Relaxed structures from a DFT study of these cases:
- bis(cyclopentadienyl)cobalt adsorbed on a full inhibitor layer of aniline (bound by aniline → C6H6N* + ½ H2; 1.9 per nm²) on bare Ru(0001)
- the reaction CoCp2 → C10H9Co* + H* (by C-H scission; CoCp2 = bis(cyclopentadienyl)cobalt) at a full inhibitor layer of aniline (bound by aniline → C6H6N* + ½ H2; 1.9 per nm²) on bare Ru(0001)
- the reaction [C6H6N]* + CoCp2 → C5H5* + [C6H6N]Co(C5H5)* (CoCp2 = bis(cyclopentadienyl)cobalt) at a full inhibitor layer of aniline (bound by aniline → C6H6N* + ½ H2; 1.9 per nm²) on bare Ru(0001)
- bis(cyclopentadienyl)cobalt adsorbed on a full inhibitor layer of aniline (bound by aniline → C6H6N* + ½ H2; 1.9 per nm²), less one molecule per cell, on bare Ru(0001)
- the reaction CoCp2 → C10H9Co* + H* (by C-H scission; CoCp2 = bis(cyclopentadienyl)cobalt) at a full inhibitor layer of aniline (bound by aniline → C6H6N* + ½ H2; 1.9 per nm²), less one molecule per cell, on bare Ru(0001)

They can include metastable forms and reference structures, such as a clean host or a free molecule. Learned potentials proposed many of the starting structures, and made any amorphous part.

A slab (C28CoH28N3Ru100, net moment 0.6 μB), relaxed in r2SCAN+rVV10 with the first 50 atoms held:
160
Lattice="13.485 0 0 -6.7425 11.6784 0 0 0 27.5" pbc="T T F"
Ru 0 1.557 6
Ru 2.697 1.557 6
Ru 5.394 1.557 6
Ru 8.091 1.557 6
Ru 10.788 1.557 6
Ru -1.349 3.893 6
Ru 1.348 3.893 6
Ru 4.045 3.893 6
Ru 6.742 3.893 6
Ru 9.439 3.893 6
Ru -2.697 6.229 6
Ru 0 6.229 6
Ru 2.697 6.229 6
Ru 5.394 6.229 6
Ru 8.091 6.229 6
Ru -4.046 8.564 6
Ru -1.349 8.564 6
Ru 1.348 8.564 6
Ru 4.045 8.564 6
Ru 6.742 8.564 6
Ru -5.394 10.9 6
Ru -2.697 10.9 6
Ru 0 10.9 6
Ru 2.697 10.9 6
Ru 5.394 10.9 6
Ru 1.348 0.779 8.126
Ru 4.045 0.779 8.126
Ru 6.742 0.779 8.126
Ru 9.439 0.779 8.126
Ru 12.136 0.779 8.126
Ru 0 3.114 8.126
Ru 2.697 3.114 8.126
Ru 5.394 3.114 8.126
Ru 8.091 3.114 8.126
Ru 10.788 3.114 8.126
Ru -1.349 5.45 8.126
Ru 1.348 5.45 8.126
Ru 4.045 5.45 8.126
Ru 6.742 5.45 8.126
Ru 9.439 5.45 8.126
Ru -2.697 7.786 8.126
Ru 0 7.786 8.126
Ru 2.697 7.786 8.126
Ru 5.394 7.786 8.126
Ru 8.091 7.786 8.126
Ru -4.046 10.121 8.126
Ru -1.349 10.121 8.126
Ru 1.348 10.121 8.126
Ru 4.045 10.121 8.126
Ru 6.742 10.121 8.126
Ru 2.69 1.562 10.24
Ru 8.097 1.551 10.247
Ru -1.35 3.894 10.225
Ru 4.053 3.893 10.249
Ru 6.745 3.882 10.247
Ru 5.398 6.227 10.224
Ru -1.345 8.557 10.242
Ru 4.041 8.563 10.243
Ru 6.746 8.561 10.249
Ru -2.693 10.902 10.228
Ru 5.399 1.547 10.263
Ru -0.004 1.554 10.254
Ru 10.797 1.553 10.251
Ru 1.345 3.902 10.25
Ru 9.441 3.898 10.252
Ru -2.706 6.232 10.262
Ru 0.004 6.219 10.268
Ru 2.697 6.231 10.262
Ru 8.085 6.233 10.276
Ru -4.045 8.566 10.265
Ru 1.348 8.564 10.258
Ru -5.388 10.904 10.255
Ru -0.003 10.907 10.265
Ru 2.699 10.908 10.254
Ru 5.399 10.9 10.257
Ru 12.143 0.72 12.309
Ru 1.34 0.78 12.296
Ru 4.03 0.831 12.326
Ru 9.448 0.75 12.289
Ru 0.031 3.09 12.308
Ru 2.703 3.117 12.268
Ru 5.41 3.115 12.293
Ru 8.115 3.085 12.271
Ru 10.773 3.098 12.338
Ru 4.049 5.44 12.323
Ru 6.783 5.394 12.346
Ru -1.366 5.499 12.346
Ru 9.452 5.458 12.299
Ru -2.68 7.79 12.29
Ru 0.04 7.803 12.283
Ru 2.66 7.833 12.301
Ru 5.392 7.815 12.305
Ru -4.047 10.134 12.321
Ru -1.311 10.084 12.347
Ru 1.398 10.104 12.292
Ru 4.043 10.154 12.292
Ru 6.719 10.157 12.287
Ru 6.782 0.799 12.364
Ru 1.366 5.459 12.36
Ru 8.103 7.795 12.358
C 2.969 0.043 14.423
C -1.294 2.591 14.418
C -0.023 3.267 14.442
C -2.484 4.742 14.439
C 0.009 4.719 14.449
C 5.607 4.741 14.423
C 4.288 6.816 14.423
C 6.781 6.941 14.445
C 5.493 7.608 14.433
C -2.557 9.591 14.449
C 5.464 0.055 14.453
C 4.203 0.774 14.459
N 6.617 0.78 14.506
C 10.954 3.307 14.487
N 1.219 5.343 14.504
C 4.325 5.39 14.477
C -1.239 5.453 14.497
C 6.826 5.494 14.495
N 7.906 7.713 14.507
C -3.809 10.29 14.475
C -1.3 10.28 14.497
H 2.06 0.578 14.703
H 12.171 1.534 14.682
H 5.663 3.683 14.691
H 10.098 5.284 14.725
H 3.355 7.307 14.704
H -2.569 8.534 14.724
H 7.397 0.182 14.779
H 3.452 4.863 14.846
H 1.081 6.323 14.758
H 8.698 7.131 14.78
H 4.216 1.775 14.876
H 0.841 2.766 14.869
H 10.076 2.826 14.904
H 7.718 5.02 14.893
H -1.214 6.463 14.896
H 5.465 8.607 14.852
H -4.684 9.774 14.854
H -0.425 9.776 14.897
H 3.541 9.66 14.967
H 9.962 0.593 15.245
H 6.698 11.23 15.153
C 3.356 10.154 15.914
C 3.158 11.559 16.057
C 6.604 11.175 16.234
H 6.812 8.981 16.602
H -0.482 1.618 16.848
C 6.639 9.966 17.007
C 13.114 0.579 17.118
C 3.205 9.538 17.192
Co 4.793 10.898 17.188
C 9.718 0.147 17.435
H 3.31 8.485 17.405
H 9.595 1.12 17.885
C 3.002 10.571 18.139
C 12.94 0.034 18.426
C 6.419 10.302 18.362
H 6.352 9.612 19.188
H 2.901 10.448 19.207
H 12.706 0.597 19.317

A slab (C28CoH28N3Ru100, net moment 0.6 μB), relaxed in r2SCAN+rVV10 with the first 50 atoms held:
160
Lattice="13.485 0 0 -6.7425 11.6784 0 0 0 27.5" pbc="T T F"
Ru 0 1.557 6
Ru 2.697 1.557 6
Ru 5.394 1.557 6
Ru 8.091 1.557 6
Ru 10.788 1.557 6
Ru -1.349 3.893 6
Ru 1.348 3.893 6
Ru 4.045 3.893 6
Ru 6.742 3.893 6
Ru 9.439 3.893 6
Ru -2.697 6.229 6
Ru 0 6.229 6
Ru 2.697 6.229 6
Ru 5.394 6.229 6
Ru 8.091 6.229 6
Ru -4.046 8.564 6
Ru -1.349 8.564 6
Ru 1.348 8.564 6
Ru 4.045 8.564 6
Ru 6.742 8.564 6
Ru -5.394 10.9 6
Ru -2.697 10.9 6
Ru 0 10.9 6
Ru 2.697 10.9 6
Ru 5.394 10.9 6
Ru 1.348 0.779 8.126
Ru 4.045 0.779 8.126
Ru 6.742 0.779 8.126
Ru 9.439 0.779 8.126
Ru 12.136 0.779 8.126
Ru 0 3.114 8.126
Ru 2.697 3.114 8.126
Ru 5.394 3.114 8.126
Ru 8.091 3.114 8.126
Ru 10.788 3.114 8.126
Ru -1.349 5.45 8.126
Ru 1.348 5.45 8.126
Ru 4.045 5.45 8.126
Ru 6.742 5.45 8.126
Ru 9.439 5.45 8.126
Ru -2.697 7.786 8.126
Ru 0 7.786 8.126
Ru 2.697 7.786 8.126
Ru 5.394 7.786 8.126
Ru 8.091 7.786 8.126
Ru -4.046 10.121 8.126
Ru -1.349 10.121 8.126
Ru 1.348 10.121 8.126
Ru 4.045 10.121 8.126
Ru 6.742 10.121 8.126
Ru 2.691 1.562 10.239
Ru 8.098 1.551 10.247
Ru -1.35 3.894 10.225
Ru 1.346 3.903 10.249
Ru 4.054 3.894 10.25
Ru 6.745 3.882 10.247
Ru 5.398 6.227 10.224
Ru -1.344 8.557 10.242
Ru 4.041 8.564 10.243
Ru 6.747 8.561 10.249
Ru -2.693 10.902 10.228
Ru 5.399 1.547 10.263
Ru -0.004 1.554 10.252
Ru 10.797 1.552 10.251
Ru 9.441 3.898 10.252
Ru -2.706 6.232 10.262
Ru 0.004 6.219 10.267
Ru 2.698 6.232 10.261
Ru 8.085 6.233 10.275
Ru -4.044 8.566 10.264
Ru 1.349 8.564 10.258
Ru -5.388 10.903 10.255
Ru -0.002 10.907 10.265
Ru 2.698 10.908 10.254
Ru 5.399 10.9 10.258
Ru 12.142 0.721 12.31
Ru 1.341 0.781 12.295
Ru 4.03 0.831 12.327
Ru 9.448 0.75 12.289
Ru 0.032 3.091 12.304
Ru 2.702 3.117 12.268
Ru 5.411 3.115 12.295
Ru 8.116 3.085 12.271
Ru 10.774 3.097 12.34
Ru 4.05 5.44 12.32
Ru 6.784 5.394 12.345
Ru -1.365 5.499 12.346
Ru 9.453 5.457 12.3
Ru -2.679 7.791 12.289
Ru 0.041 7.803 12.283
Ru 2.661 7.832 12.302
Ru 5.392 7.816 12.305
Ru -4.046 10.134 12.317
Ru -1.311 10.083 12.346
Ru 1.398 10.104 12.292
Ru 4.044 10.155 12.292
Ru 6.72 10.157 12.286
Ru 6.783 0.798 12.365
Ru 1.366 5.458 12.36
Ru 8.104 7.795 12.358
C 2.972 0.049 14.422
C -1.319 2.59 14.411
C -0.04 3.256 14.436
C 0.003 4.708 14.447
C 5.605 4.741 14.419
C -2.49 4.752 14.441
C 4.292 6.82 14.422
C 6.784 6.938 14.445
C 5.498 7.608 14.433
C -2.561 9.592 14.443
C 5.467 0.051 14.454
C 4.208 0.775 14.459
N 6.622 0.773 14.507
C 10.937 3.316 14.487
N 1.218 5.324 14.503
C 4.324 5.393 14.473
C -1.239 5.451 14.496
C 6.826 5.491 14.493
N 7.91 7.709 14.507
C -3.811 10.295 14.47
C -1.302 10.277 14.495
H 2.065 0.585 14.704
H 12.138 1.533 14.675
H 5.659 3.683 14.688
H 10.097 5.3 14.729
H 3.36 7.313 14.701
H -2.578 8.535 14.718
H 7.4 0.17 14.778
H 3.451 4.866 14.839
H 1.087 6.303 14.764
H 8.702 7.126 14.78
H -4.688 9.782 14.847
H 4.225 1.776 14.876
H 0.815 2.746 14.87
H 10.054 2.842 14.902
H 7.717 5.014 14.891
H -1.204 6.461 14.893
H 5.473 8.607 14.854
H 3.577 9.703 14.893
H -0.429 9.769 14.895
H 6.671 11.287 15.165
H 9.85 0.594 15.341
C 3.367 10.13 15.867
C 3.089 11.501 16.1
C 6.576 11.218 16.244
H 6.838 9.024 16.584
H -0.609 1.632 16.882
C 6.634 10 17.002
C 13.027 0.595 17.139
C 3.273 9.427 17.114
Co 4.766 10.858 17.192
H 3.442 8.37 17.255
C 2.912 11.667 17.5
H 9.479 0.923 18.011
C 2.988 10.375 18.123
C 12.878 0.027 18.446
C 6.412 10.311 18.367
H 6.367 9.606 19.182
H 2.896 10.177 19.179
H 12.618 0.572 19.341

A slab (C28CoH28N3Ru100, net moment 0.7 μB), relaxed in r2SCAN+rVV10 with the first 50 atoms held:
160
Lattice="13.485 0 0 -6.7425 11.6784 0 0 0 27.5" pbc="T T F"
Ru 0 1.557 6
Ru 2.697 1.557 6
Ru 5.394 1.557 6
Ru 8.091 1.557 6
Ru 10.788 1.557 6
Ru -1.349 3.893 6
Ru 1.348 3.893 6
Ru 4.045 3.893 6
Ru 6.742 3.893 6
Ru 9.439 3.893 6
Ru -2.697 6.229 6
Ru 0 6.229 6
Ru 2.697 6.229 6
Ru 5.394 6.229 6
Ru 8.091 6.229 6
Ru -4.046 8.564 6
Ru -1.349 8.564 6
Ru 1.348 8.564 6
Ru 4.045 8.564 6
Ru 6.742 8.564 6
Ru -5.394 10.9 6
Ru -2.697 10.9 6
Ru 0 10.9 6
Ru 2.697 10.9 6
Ru 5.394 10.9 6
Ru 1.348 0.779 8.126
Ru 4.045 0.779 8.126
Ru 6.742 0.779 8.126
Ru 9.439 0.779 8.126
Ru 12.136 0.779 8.126
Ru 0 3.114 8.126
Ru 2.697 3.114 8.126
Ru 5.394 3.114 8.126
Ru 8.091 3.114 8.126
Ru 10.788 3.114 8.126
Ru -1.349 5.45 8.126
Ru 1.348 5.45 8.126
Ru 4.045 5.45 8.126
Ru 6.742 5.45 8.126
Ru 9.439 5.45 8.126
Ru -2.697 7.786 8.126
Ru 0 7.786 8.126
Ru 2.697 7.786 8.126
Ru 5.394 7.786 8.126
Ru 8.091 7.786 8.126
Ru -4.046 10.121 8.126
Ru -1.349 10.121 8.126
Ru 1.348 10.121 8.126
Ru 4.045 10.121 8.126
Ru 6.742 10.121 8.126
Ru -0.009 1.557 10.249
Ru 2.686 1.563 10.238
Ru -1.35 3.898 10.226
Ru 1.342 3.904 10.25
Ru 4.053 3.892 10.243
Ru 6.746 3.883 10.242
Ru 9.443 3.901 10.248
Ru 5.397 6.221 10.221
Ru -1.349 8.557 10.237
Ru 4.042 8.571 10.237
Ru 6.751 8.559 10.237
Ru -5.387 10.903 10.246
Ru -2.693 10.899 10.222
Ru 5.406 10.889 10.248
Ru 5.397 1.55 10.254
Ru 8.095 1.549 10.26
Ru 10.791 1.552 10.251
Ru -2.707 6.234 10.264
Ru 0 6.218 10.267
Ru 2.692 6.229 10.259
Ru 8.086 6.23 10.27
Ru -4.045 8.562 10.261
Ru 1.345 8.57 10.26
Ru 0.002 10.9 10.278
Ru 2.712 10.894 10.26
Ru 1.345 0.785 12.293
Ru 4.02 0.835 12.298
Ru 6.741 0.816 12.347
Ru 9.421 0.783 12.303
Ru 12.171 0.757 12.298
Ru 0.027 3.089 12.317
Ru 2.7 3.124 12.263
Ru 5.407 3.122 12.287
Ru 8.122 3.097 12.266
Ru 10.78 3.112 12.332
Ru 4.045 5.444 12.33
Ru 9.453 5.46 12.298
Ru -2.685 7.796 12.289
Ru 0.024 7.809 12.277
Ru 2.668 7.794 12.274
Ru 5.395 7.789 12.271
Ru -4.065 10.129 12.312
Ru -1.328 10.094 12.347
Ru 1.379 10.101 12.341
Ru 6.732 10.135 12.298
Ru 6.783 5.388 12.352
Ru -1.368 5.509 12.355
Ru 1.367 5.468 12.357
Ru 8.092 7.792 12.351
Ru 4.009 10.12 12.437
H 5.422 10.874 13.389
C 2.967 10.501 14.195
C 2.826 0.042 14.377
C 5.317 0.124 14.421
C 4.043 0.809 14.429
C -1.239 2.665 14.442
C 5.71 4.626 14.415
C -2.441 4.815 14.426
C 4.273 6.619 14.416
C 6.753 6.896 14.432
C 5.431 7.487 14.385
C -2.64 9.624 14.448
N 6.453 0.883 14.457
H 10.279 0.982 14.525
C 0.026 3.344 14.453
C 11 3.375 14.478
C 0.05 4.796 14.453
C 4.391 5.205 14.479
N 1.256 5.423 14.51
C -1.2 5.525 14.5
C 6.878 5.456 14.499
N 7.84 7.725 14.487
C -3.907 10.291 14.467
C -1.399 10.348 14.483
H 1.893 0.552 14.64
H 12.247 1.615 14.724
H 5.83 3.573 14.685
H 10.139 5.353 14.711
H 1.102 6.406 14.738
H 3.33 7.051 14.735
H -2.624 8.572 14.74
H 7.234 0.315 14.776
H 4.026 1.814 14.839
H 8.653 7.192 14.797
H 5.32 8.485 14.782
H -4.776 9.754 14.831
C 9.724 0.119 14.876
H 0.892 2.851 14.886
H 10.133 2.917 14.94
H 3.554 4.629 14.856
H 7.802 5.038 14.888
H -1.177 6.54 14.887
H -0.518 9.88 14.91
H 2.128 8.601 15.05
C 2.268 9.666 15.153
H 6.442 9.961 15.672
C 8.912 0.103 16.055
C 1.74 10.438 16.238
Co 3.742 10.59 16.346
C 5.776 10.162 16.5
H 12.613 0.71 16.699
H 8.684 0.945 16.691
H 4.977 8.146 17.029
H 1.131 10.066 17.049
C 5.472 11.445 17.041
C 5.004 9.209 17.215
C 4.573 11.275 18.139
C 4.269 9.898 18.233
H 10.89 0.388 18.737
H 3.578 9.444 18.927

A slab (C28CoH28N3Ru100, net moment 0.4 μB), relaxed in r2SCAN+rVV10 with the first 50 atoms held:
160
Lattice="13.485 0 0 -6.7425 11.6784 0 0 0 27.5" pbc="T T F"
Ru 0 1.557 6
Ru 2.697 1.557 6
Ru 5.394 1.557 6
Ru 8.091 1.557 6
Ru 10.788 1.557 6
Ru -1.349 3.893 6
Ru 1.348 3.893 6
Ru 4.045 3.893 6
Ru 6.742 3.893 6
Ru 9.439 3.893 6
Ru -2.697 6.229 6
Ru 0 6.229 6
Ru 2.697 6.229 6
Ru 5.394 6.229 6
Ru 8.091 6.229 6
Ru -4.046 8.564 6
Ru -1.349 8.564 6
Ru 1.348 8.564 6
Ru 4.045 8.564 6
Ru 6.742 8.564 6
Ru -5.394 10.9 6
Ru -2.697 10.9 6
Ru 0 10.9 6
Ru 2.697 10.9 6
Ru 5.394 10.9 6
Ru 1.348 0.779 8.126
Ru 4.045 0.779 8.126
Ru 6.742 0.779 8.126
Ru 9.439 0.779 8.126
Ru 12.136 0.779 8.126
Ru 0 3.114 8.126
Ru 2.697 3.114 8.126
Ru 5.394 3.114 8.126
Ru 8.091 3.114 8.126
Ru 10.788 3.114 8.126
Ru -1.349 5.45 8.126
Ru 1.348 5.45 8.126
Ru 4.045 5.45 8.126
Ru 6.742 5.45 8.126
Ru 9.439 5.45 8.126
Ru -2.697 7.786 8.126
Ru 0 7.786 8.126
Ru 2.697 7.786 8.126
Ru 5.394 7.786 8.126
Ru 8.091 7.786 8.126
Ru -4.046 10.121 8.126
Ru -1.349 10.121 8.126
Ru 1.348 10.121 8.126
Ru 4.045 10.121 8.126
Ru 6.742 10.121 8.126
Ru 2.69 1.562 10.24
Ru 10.792 1.554 10.243
Ru -1.351 3.899 10.226
Ru 1.342 3.905 10.25
Ru 4.052 3.89 10.24
Ru 6.745 3.883 10.243
Ru 9.443 3.899 10.249
Ru 5.398 6.223 10.225
Ru -1.347 8.557 10.237
Ru 4.047 8.566 10.234
Ru 6.748 8.555 10.238
Ru -2.693 10.902 10.226
Ru 5.395 1.549 10.259
Ru 8.098 1.549 10.26
Ru -0.004 1.558 10.258
Ru -2.706 6.234 10.263
Ru 0.001 6.219 10.262
Ru 2.694 6.228 10.258
Ru 8.086 6.232 10.271
Ru -4.046 8.566 10.262
Ru 1.344 8.569 10.258
Ru -5.386 10.901 10.256
Ru 0 10.902 10.272
Ru 2.709 10.895 10.255
Ru 5.399 10.891 10.254
Ru 1.345 0.796 12.308
Ru 4.028 0.833 12.318
Ru 6.757 0.81 12.344
Ru 9.431 0.771 12.302
Ru 12.155 0.751 12.289
Ru 0.028 3.113 12.31
Ru 2.7 3.119 12.264
Ru 5.403 3.127 12.286
Ru 8.124 3.097 12.266
Ru 10.784 3.118 12.336
Ru 4.047 5.446 12.333
Ru 9.46 5.463 12.296
Ru -2.684 7.803 12.285
Ru 0.033 7.806 12.276
Ru 2.664 7.798 12.273
Ru 5.389 7.796 12.281
Ru -4.045 10.131 12.315
Ru 1.375 10.095 12.313
Ru 6.719 10.128 12.299
Ru 6.786 5.386 12.355
Ru -1.374 5.517 12.365
Ru 1.369 5.467 12.354
Ru 8.088 7.799 12.352
Ru -1.319 10.085 12.353
Ru 4.017 10.133 12.378
H 6.721 11.651 13.399
C 3.204 10.551 14.235
C 2.936 0.024 14.432
C 5.424 0.095 14.437
C -1.312 2.726 14.449
C -0.023 3.359 14.444
C 5.763 4.595 14.416
C -2.441 4.91 14.423
C 4.268 6.547 14.422
C 6.739 6.898 14.435
C 5.4 7.453 14.394
C -2.541 9.599 14.445
C 4.15 0.783 14.456
N 6.559 0.847 14.474
H 10.303 1.086 14.472
C 10.955 3.47 14.483
C 0.049 4.808 14.455
C 4.428 5.138 14.476
N 1.273 5.399 14.508
C 6.904 5.462 14.5
C -1.177 5.576 14.505
N 7.81 7.752 14.486
C -3.809 10.273 14.472
C -1.301 10.319 14.494
H 2.016 0.537 14.711
H 12.141 1.681 14.735
H 5.914 3.547 14.69
H 10.157 5.478 14.709
H 1.149 6.386 14.741
H 3.311 6.936 14.747
H -2.53 8.545 14.729
H 7.346 0.268 14.758
H 3.607 4.536 14.849
H 8.631 7.241 14.809
H 5.26 8.442 14.809
H -4.676 9.739 14.843
C 9.854 0.183 14.868
H 4.144 1.789 14.862
H 0.826 2.834 14.873
H 10.07 3.037 14.937
H 7.843 5.07 14.881
H -1.117 6.592 14.888
H -0.413 9.842 14.897
H 2.524 8.616 15.147
C 2.586 9.69 15.225
H 6.611 9.833 15.517
C 9.097 0.13 16.083
H 13.038 0.718 16.281
C 2.027 10.442 16.306
Co 4.019 10.722 16.312
C 6.029 10.185 16.357
H 8.835 0.967 16.712
C 5.857 11.535 16.759
H 1.483 10.043 17.149
H 5.144 8.305 17.178
C 5.255 9.377 17.24
C 5.017 11.561 17.918
C 4.654 10.227 18.221
H 11.433 0.769 18.44
H 3.993 9.911 19.014

A slab (C28CoH28N3Ru100, net moment 2.8 μB), relaxed in r2SCAN+rVV10 with the first 50 atoms held:
160
Lattice="13.485 0 0 -6.7425 11.6784 0 0 0 27.5" pbc="T T F"
Ru 0 1.557 6
Ru 2.697 1.557 6
Ru 5.394 1.557 6
Ru 8.091 1.557 6
Ru 10.788 1.557 6
Ru -1.349 3.893 6
Ru 1.348 3.893 6
Ru 4.045 3.893 6
Ru 6.742 3.893 6
Ru 9.439 3.893 6
Ru -2.697 6.229 6
Ru 0 6.229 6
Ru 2.697 6.229 6
Ru 5.394 6.229 6
Ru 8.091 6.229 6
Ru -4.046 8.564 6
Ru -1.349 8.564 6
Ru 1.348 8.564 6
Ru 4.045 8.564 6
Ru 6.742 8.564 6
Ru -5.394 10.9 6
Ru -2.697 10.9 6
Ru 0 10.9 6
Ru 2.697 10.9 6
Ru 5.394 10.9 6
Ru 1.348 0.779 8.126
Ru 4.045 0.779 8.126
Ru 6.742 0.779 8.126
Ru 9.439 0.779 8.126
Ru 12.136 0.779 8.126
Ru 0 3.114 8.126
Ru 2.697 3.114 8.126
Ru 5.394 3.114 8.126
Ru 8.091 3.114 8.126
Ru 10.788 3.114 8.126
Ru -1.349 5.45 8.126
Ru 1.348 5.45 8.126
Ru 4.045 5.45 8.126
Ru 6.742 5.45 8.126
Ru 9.439 5.45 8.126
Ru -2.697 7.786 8.126
Ru 0 7.786 8.126
Ru 2.697 7.786 8.126
Ru 5.394 7.786 8.126
Ru 8.091 7.786 8.126
Ru -4.046 10.121 8.126
Ru -1.349 10.121 8.126
Ru 1.348 10.121 8.126
Ru 4.045 10.121 8.126
Ru 6.742 10.121 8.126
Ru 2.692 1.562 10.246
Ru -1.348 3.897 10.223
Ru 4.053 3.892 10.247
Ru 6.746 3.882 10.241
Ru 9.444 3.902 10.248
Ru 5.397 6.232 10.234
Ru -1.346 8.561 10.235
Ru 1.344 8.553 10.24
Ru -5.394 10.901 10.239
Ru -2.692 10.898 10.227
Ru -0.016 10.911 10.242
Ru 2.708 10.9 10.224
Ru 5.397 1.548 10.256
Ru -0.009 1.551 10.264
Ru 8.098 1.551 10.261
Ru 10.803 1.551 10.253
Ru 1.347 3.904 10.251
Ru -2.705 6.234 10.261
Ru 0.002 6.213 10.262
Ru 2.7 6.233 10.271
Ru 8.087 6.236 10.271
Ru -4.049 8.567 10.261
Ru 4.048 8.579 10.268
Ru 6.743 8.563 10.255
Ru 5.394 10.884 10.275
Ru 1.343 0.774 12.296
Ru 4.038 0.817 12.302
Ru 6.756 0.819 12.343
Ru 9.452 0.791 12.287
Ru 12.175 0.758 12.314
Ru 0.032 3.099 12.306
Ru 2.706 3.114 12.268
Ru 5.406 3.118 12.289
Ru 8.126 3.098 12.265
Ru 10.787 3.115 12.331
Ru 4.054 5.442 12.334
Ru 6.791 5.383 12.338
Ru 9.462 5.462 12.293
Ru -2.675 7.806 12.28
Ru 0.022 7.786 12.265
Ru 2.663 7.799 12.29
Ru 5.404 7.789 12.331
Ru -4.053 10.132 12.315
Ru 1.37 10.085 12.253
Ru 6.728 10.151 12.306
Ru -1.367 5.506 12.352
Ru 1.371 5.461 12.353
Ru 8.098 7.792 12.362
Ru -1.309 10.068 12.389
Ru 4.017 10.166 12.452
H 1.242 10.443 14.019
C 2.32 10.072 14.207
H 9.732 0.555 14.301
C 5.454 0.096 14.445
C 4.139 0.706 14.429
C -1.3 2.672 14.442
C -0.022 3.329 14.435
C 5.737 4.555 14.409
C -2.46 4.837 14.426
C 0.031 4.778 14.44
C 6.803 6.819 14.447
C 5.482 7.42 14.449
C -2.366 9.529 14.433
C -3.676 10.121 14.441
C -3.771 11.544 14.401
N 6.544 0.922 14.479
C 10.957 3.398 14.482
C 4.426 5.144 14.482
N 1.252 5.38 14.491
C 6.912 5.376 14.485
C -1.206 5.528 14.497
C 4.32 6.559 14.454
N 7.902 7.632 14.494
C -1.187 10.327 14.529
Co 5.552 10.675 14.47
C 3.257 11.164 14.494
H 2.025 0.315 14.696
H 5.854 3.498 14.671
H 10.133 5.392 14.72
H -2.299 8.485 14.742
H 12.169 1.631 14.756
H 3.585 4.567 14.849
H 1.129 6.359 14.752
H 3.387 6.996 14.784
H 8.714 7.082 14.775
H -4.476 9.512 14.836
H 7.352 0.438 14.865
H 4.06 1.697 14.867
H 0.837 2.829 14.868
H 10.085 2.936 14.931
H 7.836 4.94 14.857
H -1.164 6.535 14.901
H 5.396 8.366 14.978
H -0.3 9.901 14.984
C 2.403 9.159 15.322
H 7.577 10.179 15.304
H 1.796 8.271 15.43
C 3.888 10.861 15.755
H 0.55 1.142 15.896
C 6.888 10.606 16.024
C 3.337 9.623 16.216
H 4.362 11.586 16.41
C 0.157 0.306 16.451
H 3.63 9.144 17.139
C 6.394 9.838 17.138
H 6.303 8.761 17.151
C 13.112 0.362 17.727
C 6.063 10.712 18.152
H -0.518 1.259 18.313
H 5.643 10.444 19.111
